Simulation summary

Q: What does r2SCAN meta-GGA give for cleavage through a sheet of Zn on Cu sites in the (100) plane of Cu (Fm-3m) (3.92 Zn per nm² or 1 per 4 primitive cells of the plane, neutral cell, cut between atomic planes 1.79 Å apart) (remark: this method missed its lab check)?
A: The change in the relaxed work of separation per Zn atom (its segregation energy from the crystal to the new surface, negative if it embrittles) is -0.29 eV and the relative change in the relaxed work of separation (from the pure crystal's) is -5.2 %.